DFT results

An O monovacancy next to Al at the Ti position (V_O–Al_Ti) in anatase titanium dioxide (I41/amd) (charge +2, spin 1/2, about C1 symmetry, nucleus: Ti with 6 O at 1.86 to 2.05 Å, 2.05 Å from the atom with the most spin) was studied in PBEsol on HSE06 geometries (remark: the defect's images may have set the spin's place), where its A_iso(⁴⁷Ti) equals 2.72 MHz, its ⁴⁷Ti anisotropic hyperfine coupling b (A∥ = a + 2b) equals -0.15 MHz, its ⁴⁷Ti quadrupolar coupling constant equals 16.0 MHz and its site spin magnetisation (Voronoi-cell integration) equals -0.025 electrons.